gas-phase dissociative electron attachment e⁻ + BH2Et → BH2⁻ + C2H5
functional: r2SCAN-D4//ωB97X-D3(BJ)
remark: not checked against measurements; a ground state's spin is unsure
thermochemical threshold at 0 K: 3.53 eV

amorphous SiO2 of ordinary density, built by bond switching, one CO molecule
functional: transition-state theory on PBE0-D3(BJ) on r2SCAN+rVV10 geometries
remark: not checked against measurements; the glass is a bond-switching model; uncertain by an order of magnitude or more; a real film may be far more permeable
log10 P (P in mol m⁻¹ s⁻¹ Pa⁻¹, dilute gas, 25 °C, median of 5 cells): -28.8
log10 P (P in mol m⁻¹ s⁻¹ Pa⁻¹, dilute gas, 200 °C, median of 5 cells): -24.0
log10 P (P in mol m⁻¹ s⁻¹ Pa⁻¹, dilute gas, 400 °C, median of 5 cells): -21.4
log10 P (P in mol m⁻¹ s⁻¹ Pa⁻¹, dilute gas, 900 °C, median of 5 cells): -18.8

Si₂₂C₂₂O₃₃H₆₆ model of organosilicate glass (SiCOH) with a methyl-to-silicon ratio of 1, reaction Si-O + H2 → Si-H + H-O of one molecule with one Si-O bond, representative scissile bond of 1.64 Å, attacked Si center bearing 2 O and 2 C, departing O 2-fold coordinated by Si with a bond angle of 149°
functional: transition-state theory on r2SCAN+rVV10
remark: not checked against measurements; the glass is a bond-switching model; may be several orders of magnitude too high; no tunnelling or back reaction
log₁₀ k (k in s⁻¹, from the reactant complex, 25 °C): -34.3
log10 of the number of reactions per bond per second at 25 °C when equilibrated with the gas at 1 bar: -39.9

gas-phase reaction WF3(OH)3 → WF2(OH)3 + F
functional: PBE0-D3(BJ)
reaction enthalpy for bond cleavage at 298 K: 448.8 kJ/mol
reaction entropy at 298 K and 1 bar: 154 J/(mol K)

addition reaction MoOF₄ + H₂ → MoH(OH)F₄ in the gas phase
functional: CCSD(T)//ωB97X-D3(BJ)
remark: not checked against measurements; its basis overbinds saddles with such heavy atoms, so the barrier is probably too low
singlet TS enthalpy relative to isolated reactants (T = 298 K): 234.0 kJ/mol

gas-phase reaction CH3CHNC(CH3)NC(CH2)CH3 → CH3C(CH2)NCCH3 + CH3CHN
functional: a collision-limit estimate on CCSD(T)//PBE0-D3(BJ) with Lindemann falloff
remark: not checked against measurements
log10 of the upper limit to the rate constant in s⁻¹ at 300 °C in 100 Pa of N₂: -9.4

Ti4/Co(0001), unreacted on the surface
functional: RPBE
remark: the same calculation in r2SCAN+rVV10 missed its lab check; its magnetic state differs between methods
energy of the heaped or upright form less the flat-lying form: 2.13 eV

clean hexagonal La₂O₃(0001), surface O atom (bonded to 4 La; 0.8 Å below the adsorbate-free surface's top heavy atom; one of 3 alike) beside the adsorbed product of the step HfCl4 → HfCl3* + Cl*, surface concentration Γ = 0.83 nm⁻²
functional: PBEsol ΔSCF on r2SCAN+rVV10 geometries
remark: its lab check passed, but had no case like this; the product may have lower forms; a little less sure, as it converged slowly
O 1s BE (vs. E_vac of the adsorbate-free surface, one-point calibration to experiment): 533.33 eV

single gas-phase pair of neutral Mg and Rb atoms, ΔE = E_pair − ΣE_atom, lowest electronic state identified
functional: scalar-relativistic PBE0
remark: not checked against measurements
energy relative to the separated atoms at R = 3 Å: 0.406 eV
energy relative to the separated atoms at R = 3.25 Å: 0.112 eV
energy relative to the separated atoms at R = 3.5 Å: -0.046 eV

rutile GeO₂ [No. 136], nitrogen–vacancy pair moving on the oxygen sublattice, path: the lowest for long-range travel, charge +1
functional: DFT-HSE06
remark: a rival form or path lies close; not checked against measurements
lowest principal component of the activation elastic dipole tensor, transition state minus the orientation average of the ground state (positive if the crystal expands): -10.3 eV
intermediate principal component of the activation elastic dipole, saddle point minus orientation-averaged ground state (positive if it expands the crystal): 3.4 eV
ΔP_max, largest principal elastic dipole of the transition state after subtracting the orientation-averaged ground-state dipole (positive for dilatation of the crystal): 10.2 eV

Ru(0001)-(2×2)-O (0.25 ML, hcp sites) after adsorption of 7.9 Cl/nm², removal of one surface atom as RuOCl4(g), A = 1.01 nm² per surface cell
functional: r2SCAN+rVV10
remark: not checked against measurements; an upper bound
energy cost of removal at the easiest site found, with any ligands abstracted from the surface: 8.27 eV

clean Rh(111), C atom (bonded to O and Co, and to 3 Rh of the surface; one of 2 alike) of intact adsorbed dicobalt hexacarbonyl tert-butylacetylene, surface concentration Γ = 1.01 nm⁻²
functional: r2SCAN+rVV10
remark: at best metastable, as a reacted form is lower
r(C-O): 1.23 Å
r(C-Co): 1.95 Å
minimum adsorbate–substrate bond length d(C–Rh): 2.03 Å
distance from C to the farthest surface Rh atom bonded to it: 2.31 Å
Δz above the uppermost heavy atom of the adsorbate-free surface: 1.6 Å

SiC [No. 186], Si-site Ga impurity at the basal 90° Shockley partial dislocation with C core, 4H polytype, Burgers vector 1/3⟨1-100⟩, line along ⟨11-20⟩, glide plane (0001), core structure: glide set, with the double-period reconstruction, one defect per 12.3 Å of line
functional: DFT-r2SCAN
d_min(Ga–X) in bulk, X = any neighboring atom, charge state -1: 2 Å
Löwdin charge of Ga in the bulk, charge state -1: 0.53 e

amorphous Al2O3 with 7.2 OH per nm², MoO2Cl2 adsorbed on a full inhibitor layer of benzotriazole (bound by benzotriazole + OH* → C6H4N3* + H2O; 3.6 per nm²), less one molecule per cell,, 1.11 nm² cell, gas at 10 Pa
functional: transition-state theory on rev-vdW-DF2//r2SCAN+rVV10
remark: not checked against measurements; one patch of a glass that a learned potential made; the slab has a lower form; with estimated vibrations
log10 θ_eq of the intact molecule at 400 °C, neglecting reactions: -5.8

vacancy-compensated Fe-doped ZrO₂ (monoclinic, P21/c) with 12.5% Fe on cation sites and 3.12% vacancies on O sites, cell and ions relaxed to zero stress, single Zr₂₈Fe₄O₆₂ SQS cell
functional: r2SCAN+rVV10
mean static dielectric constant at fixed strain: 20.9
lowest principal static dielectric constant at constant strain: 17.5
intermediate principal low-frequency dielectric constant at constant strain, ionic plus electronic: 21.8
highest principal static relative permittivity at constant strain: 23.5

gaseous Si(SiH3)F3
functional: PBE0-D3(BJ)
molecular dipole: 2.15 D
orbital energy of the HOMO: -9.40 eV
calculated ΔE_HOMO-LUMO: 8.98 eV
zero-point energy (ZPE): 89.8 kJ/mol
S°_298: 339 J/(mol K)
calculated harmonic wavenumber of the strongest IR absorption band: 958 1/cm